[r2SCAN+rVV10] single Co atom on defective monolayer h-BN (free-standing, single N vacancy) (remark: this method missed its lab check): depth of the deepest binding site below the free-atom energy (positive if bound) = 4.91 eV, energy of the transition state for crossing the sheet, with the free atom as zero = -1.76 eV, formation energy at the most stable site, referenced to bulk Co = -0.02 eV, transition-state energy for passing through the sheet, relative to bulk Co = 3.14 eV, ΔE_min (ref. adatom on pristine sheet) = -4.16 eV, energy relative to an adatom on the pristine sheet at the transition state for passing through = -1.00 eV
[ωB97M-V/SMD//B3LYP-D4 with no outer waters] aqueous complexation reaction [Ru(H₂O)₆]³⁺ + C₇H₅N₂⁻ = [Ru(C₇H₆N₂)(OH)(H₂O)₄]²⁺ + H₂O, ligand, in any protonation state: benzimidazole (remark: this method missed its lab check; the method's mean absolute error on like measurements is 8.1 log units): common logarithm of the equilibrium binding constant at 25 °C = 31.9, standard free energy of reaction (ΔG°_r, 25 °C) = -182.3 kJ mol⁻¹
[ωB97M-V/SMD//B3LYP-D4] aqueous-phase hydrolysis of the Si-O linkage by water in the SiF₃-OSi(OH)₃ cluster representing SiO₂, model with 3 extra explicit waters, reacting associatively in pure water (remark: this method missed its lab check; the change with temperature is unreliable): ΔG‡(80 °C, largest rise from reactants or any earlier minimum) = 38.2 kJ mol⁻¹, log10 of the reaction rate per bond in 1/s from the Eyring equation for pure water at 80 °C = 7.2, ΔG‡(160 °C, largest rise from reactants or any earlier minimum) = 54.2 kJ mol⁻¹, log10 of the reaction rate per bond in 1/s from the Eyring equation for pure water at 160 °C = 6.4
[PBEsol on HSE06 geometries] SiO₂/Si₀.₇₅Ge₀.₂₅(110) strained to Si, model's only Si atom bonded to three O and one H in the amorphous SiO2 in a stack (remark: atoms' shifts narrowly missed their lab check; one small model of the interface; the frozen core made Si's shifts 12% too large in test molecules; includes this model's interface dipole): initial-state Si 2p binding-energy shift (relative to the mean line inside the Si0.75Ge0.25) = 0.61 eV
[r2SCAN+rVV10] Cu(111) with an adatom, reaction Cu(Me2amd)2* → Cu(Me2amd)2(g) (Me2amd = N,N'-dimethylacetamidinate) at the added Cu atom (originally bonded to 3 Cu), 1.37 nm² cell (remark: not checked against measurements): ΔE_des of the etch product = 3.77 eV
[PBE0-D3(BJ)//ωB97X-D3(BJ)] gas-phase dissociative ionization e⁻ + ZrCl2(OMe)2 → ZrCl2(OMe) + OCH3⁺ (rearranged) + 2 e⁻ (remark: not checked against measurements): thermochemical onset at 0 K = 12.12 eV
[RPBE ΔSCF on r2SCAN+rVV10 geometries] H_fcc/Ru(0001) at θ_H = 1, N atom (bonded to 2 H and N) of intact adsorbed N2H4, adsorbed at an areal density of 0.99/nm² (remark: not checked against measurements): EB(N 1s) + Φ(adsorbate-free surface) − EB(N 1s, N bonded to 2 H and N in N₂H₄ gas) = -1.31 eV
[rev-vdW-DF2 on r2SCAN+rVV10 geometries] non-crystalline silicon oxycarbide containing 9 atom % C but no H (simulation cell Si₄₂C₁₀O₆₄), reaction Si-C + NH3 → Si-NH2 + H-C of one molecule with one Si-C bond, one representative site: d(Si–C) = 1.89 Å, attacked Si neighbors 2 O + 2 C, leaving C neighbors 4 Si, ∠Si–C–Si = 84°, 103°, 112° from this bond (remark: barely checked against measurements; the glass is a bond-switching model; other bonds change too; probably about 0.2 eV too low, to judge by coupled cluster on molecules; includes the molecule's move from another atom, where it may react more easily): activation energy Ea from the lowest-energy pre-reaction state at the bond = 3.05 eV
[optB88-vdW//rev-vdW-DF2] reaction Ni(CH2CHCH2)Cp(g) + 2 SiH3Cl(g) → NiSi(s) + 8/5 CpH(g) + SiCl2(g) + 16/5 H2(g) (remark: this method missed its lab check, putting depositions too far uphill): reaction energy (electronic) = 0.05 eV, free energy change of the reaction at 200 °C, 1 bar of each gas = -1.75 eV, free energy change of the reaction at 300 °C, 1 bar of each gas = -2.08 eV, free energy change of the reaction at 400 °C, 1 bar of each gas = -2.41 eV
[PBEsol ΔSCF on r2SCAN+rVV10 geometries] beta-Si₃N₄ (0001) (clean surface), F atom (in F4W; bonded to W, and to Si of the surface) of reacted WF6 (split into F4W (on N and Si) and 2 × F (on Si)), adsorbed at an areal density of 0.67/nm² (remark: not checked against measurements; the surface is metastable, as it has a lower form; other products may be lower): F 1s CLS vs. W-bonded F in gas-phase WF₆ = -0.05 eV
[DFT (r2SCAN)] YSi (space group Cmcm), interstitial Cl (remark: not checked against measurements): E_f − E_f,min for Cl sites, Y-rich limit bounded by zero native defect formation energy = 2.90 eV, E_f − E_f,min for Cl sites, Si-rich limit bounded by zero native defect formation energy = 0.58 eV, formation energy relative to the most stable Cl site, at the midpoint of the chemical potential range = 1.15 eV
[r2SCAN+rVV10] one Sn adatom on free-standing monolayer 1H-MoS₂ with three vacant S columns around one ring (remark: not checked against measurements; leaving the opening costs more): through-sheet diffusion barrier from where the atom lands = 2.00 eV
[PBE0-D3(BJ)//ωB97X-D3(BJ)] gas-phase dissociative ionization e⁻ + TaCl4(OtBu) → TaCl3(OtBu)⁺ + Cl + 2 e⁻ (remark: not checked against measurements): thermochemical onset at 0 K = 10.08 eV
[RPBE//rev-vdW-DF2] SiH₃SiH adsorbed on Si-terminated PtSi(011) (axes b < a < c) (remark: the same calculation in rev-vdW-DF2 missed its lab check): formation energy w.r.t. SiH₄(g) + H₂(g) = 0.01 eV
[DFT (LDA)] polar orthorhombic (Pca21) ZrO2 with Mg on 3.12% of the cation sites and compensating vacancies on 1.56% of the O sites, (111) film at +2% biaxial strain, one quasi-random Zr31MgO63 cell, uniform polarization reversal with the polar and spacer layers swapping roles (remark: not checked against measurements): polarization switching barrier = 29.0 meV per formula unit, ΔE between final and initial polarization states, E_final − E_initial, with dopants kept on their original sites = 15.5 meV per formula unit, Psp (half the switching charge along c) = 46.8 μC cm⁻²
[r2SCAN+rVV10] F-terminated m-HfO₂(1̄11) (18.3 F nm⁻²), reaction Hf(NMe2)2* + F* + HNMe2(g) → Hf(NMe2)3* + HF(g) at a top Hf atom (originally bonded to already come out onto the surface, 6.3 Å from its site, and has 6 F), rebuilt surface, 1.31 nm² simulation cell (remark: not checked against measurements; the surface has many rebuilt forms, and lower ones may exist; the surface is metastable, as it has a lower form): reaction energy of ligand uptake = 1.12 eV
[r2SCAN+rVV10] hydrogen-passivated silicon (001) 2×1 surface at +1.5% strain parallel to the surface, reaction SiH4(g) + H* → SiH3* + H2(g) (exchange with a surface group; the molecule's Si atom gives one of its own H atoms to the leaving group, and takes the surface's) at a surface Si atom, 2.44 nm² slab cell (remark: not checked against measurements): transition-state energy relative to the adsorbed state = 2.41 eV, transition state energy with respect to the isolated reactants = 2.21 eV, reverse barrier from the adsorbed products = 2.39 eV, overall energy barrier including desorption (largest rise from any state to a later one) = 2.41 eV
[scalar-relativistic LDA] isolated neutral Ca–Se atom pair, most stable electronic state found, E = 0 for the dissociated atoms (remark: not checked against measurements): two-body interaction energy at 0.6 Å separation = 686.8 eV, two-body interaction energy at 0.7 Å separation = 419.7 eV, two-body interaction energy at 0.8 Å separation = 270.5 eV, two-body interaction energy at 0.9 Å separation = 177.4 eV, two-body interaction energy at 1 Å separation = 116.1 eV, two-body interaction energy at 1.1 Å separation = 75.62 eV
[HSE06-D3(BJ)//r2SCAN+rVV10] H-covered AlN(0001)-2×2 with N adatoms, neutral P atom on N's site, periodic cell with a 1.00 nm² cross section (remark: its k-points omit Γ, so the gap may be too wide): computed gap of the thin slab with its surface states (with P in an adatom's place) = 4.31 eV, highest occupied level of the slab (with P in an adatom's place, relative to vacuum) = -6.31 eV, lowest unoccupied level of the slab (with P in an adatom's place, relative to vacuum) = -2.00 eV, computed gap of the thin slab with its surface states (with P in the second atomic layer) = 4.90 eV, highest occupied level of the slab (with P in the second atomic layer, relative to vacuum) = -6.49 eV, lowest unoccupied level of the slab (with P in the second atomic layer, relative to vacuum) = -1.59 eV
[r2SCAN+rVV10] Si(001)-(2×1), otherwise clean, 1 subsurface Ge atom under the site, reaction GeH3* → GeH2* + H* (decomposition of an adsorbed fragment; the group's H moves to a surface Si atom that is two bonds from its site, and its Ge atom bonds to a surface Si atom that is three or more bonds from its site) at the two atoms of one dimer (Si-GeH3 and Si-H), 2.36 nm² slab cell (remark: not checked against measurements): reaction energy for forming the product at the most favorable site found = -1.09 eV
[r2SCAN+rVV10] HfO₂:Al (Pca2₁, 6.25% cation-site substitution, 1.56% of O sites vacant for charge balance), (111) film, 0% biaxial strain, Hf₃₀Al₂O₆₃ SQS cell, homogeneous polarization switching via the tetragonal phase (remark: not checked against measurements; the tetragonal structure is distorted): polarization switching barrier = 55.9 meV per formula unit, ΔE between final and initial polarization states, E_final − E_initial, with dopants kept on their original sites = 38.0 meV per formula unit, Psp (half the switching charge along c) = 44.3 μC cm⁻², spontaneous polarisation normal to the film surface, Ps,⊥ = 25.8 μC cm⁻²
[(RPA+rSE)@PBEsol//r2SCAN+rVV10] initially bare HfO₂(1̄11) (monoclinic phase), 0.8 O/nm² exchanged, 2 Br in for every O out, reaction O(surface) + 2 HBr(g) → 2 Br(surface) + H2O(g), lateral cell area of 1.31 nm² (remark: not checked against measurements; rSE may overbind here): mean differential reaction energy over the range from zero to this coverage = -2.32 eV
[rev-vdW-DF2] dissociation of adsorbed HN(CH₃)₂ into adsorbed CH₃NHCH₂ and an adsorbed H atom on Ni-terminated δ-Ni₂Si(100) (axes b < a < c) (remark: this method missed its lab check): intrinsic activation energy of the surface step, from the adsorbed reactant = 1.01 eV, apparent activation barrier, referenced to the gas-phase reactant = -0.51 eV
[r2SCAN+rVV10] MoOCl₄ adsorbate on a bare α-Al₂O₃(0001) slab, undissociated, 0.73 molecules/nm² (remark: partly dissociated, with a bond stretched by over 18%; a bond of the surface opens): adsorbate net charge from Bader analysis = -0.72 e, adsorbate-induced shift of the vacuum level = 0.40 eV